When Fd-3m LaNi2(100) on P21/m Nb2Se3(10-1) is calculated with r²SCAN+rVV10, the work function of LaNi2 minus that of Nb2Se3 is -1.90 eV.